DFT results

formula; space group; theory; incompressibility [GPa]
Sn3MnO; Pm-3m; HSE06 hybrid DFT; 63